Simulation summary

At the r²SCAN with HSE06's shift level, amorphous Sb40Ge8Te52 (remark: a learned potential made the glass; this method failed a lab check: Tauc gap, between like materials) shows a calculated optical band gap (Tauc) of 0.605 eV.

At the r²SCAN with HSE06's shift level, amorphous Al68B32 oxide (remark: a learned potential made the glass) shows a calculated optical band gap (Tauc) of 6.25 eV and a refractive index at 633 nm of 1.617.

At the r²SCAN with HSE06's shift level, a-HfO2–Sc2O3–Al2O3 (78 mol% HfO2, 13.4 mol% Sc2O3, 8.5 mol% Al2O3) (remark: a learned potential made the glass) shows a calculated optical band gap (Tauc) of 5.54 eV and a refractive index at 633 nm of 2.043.

According to r²SCAN with HSE06's shift, a-HfO2–Al2O3–Nb2O5 (69.3 mol% HfO2, 24.2 mol% Al2O3, 6.5 mol% Nb2O5) (remark: a learned potential made the glass) has a calculated optical band gap (Tauc) of 4.47 eV and a refractive index at 633 nm of 1.991.

According to r²SCAN with HSE06's shift, a-Te66Ge26Ga8 (remark: a learned potential made the glass; this method failed a lab check: Tauc gap, between like materials) has a calculated optical band gap (Tauc) of 0.484 eV.

At the r²SCAN with HSE06's shift level, a-SiO2–Al2O3–HfO2 (43.6 mol% SiO2, 21.2 mol% Al2O3, 35.2 mol% HfO2) (remark: a learned potential made the glass) shows a calculated optical band gap (Tauc) of 5.91 eV and a refractive index at 633 nm of 1.737.

At the r²SCAN with HSE06's shift level, a-Al2O3-B2O3 (molar ratio 70:30) (remark: a learned potential made the glass) shows a calculated optical band gap (Tauc) of 6.25 eV and a refractive index at 633 nm of 1.614.

At the r²SCAN with HSE06's shift level, a-SiO2–Al2O3–Y2O3 (76.5 mol% SiO2, 13.6 mol% Al2O3, 9.9 mol% Y2O3) (remark: a learned potential made the glass) shows a calculated optical band gap (Tauc) of 6.50 eV and a refractive index at 633 nm of 1.597.

At the r²SCAN with HSE06's shift level, a-SiO2-ZnO (molar ratio 94:6) (remark: a learned potential made the glass) shows a calculated optical band gap (Tauc) of 6.80 eV and a refractive index at 633 nm of 1.479.

At the r²SCAN with HSE06's shift level, amorphous Sr42Ta38Y13Al7 oxide (remark: a learned potential made the glass) shows a calculated optical band gap (Tauc) of 5.18 eV and a refractive index at 633 nm of 1.870.

According to r²SCAN with HSE06's shift, a-HfO2–SiO2–Al2O3 (58 mol% HfO2, 38.3 mol% SiO2, 3.6 mol% Al2O3) (remark: a learned potential made the glass) has a calculated optical band gap (Tauc) of 5.88 eV and a refractive index at 633 nm of 1.825.

At the r²SCAN with HSE06's shift level, amorphous Ti64Nb30W6 oxide (remark: a learned potential made the glass) shows a calculated optical band gap (Tauc) of 4.05 eV and a refractive index at 633 nm of 2.324.